First-principles data

Within DFT (PBEsol), BaMn2Ge2 (space group I4/mmm) (-2% biaxial strain in the (001) plane) is found to have a net moment of 0.85 μB/atom. VW3Se7Te (space group P3m1) was studied in r2SCAN+D3(BJ), where its bulk modulus equals 49 GPa.